First-principles data

compound, symmetry, functional, formation enthalpy [eV atom⁻¹]
Br6 K1 Na2 Y1, R3, r²SCAN, -2.10
Hf3 Si2, P4/mbm, GGA-PBEsol, -0.87
N1 Pt1 V3, C2/m, PET-OMAD-S (machine-learned potential), -0.86
MgNiO3, R-3, r²SCAN, -1.77